compound; system; method; remark; final-state average ICOHP of the unbroken back bonds to Hf of surface O atoms having 1 added H neighbors [eV]
initially bare a-HfO2 with 10.0 HCl adsorbed per nm²; surface area of 1.20 nm² per cell; r²SCAN+rVV10; "a rebuilt layer, which a real surface needn't reach; from a provisional projection; one patch of a glass that a learned potential made"; -4.36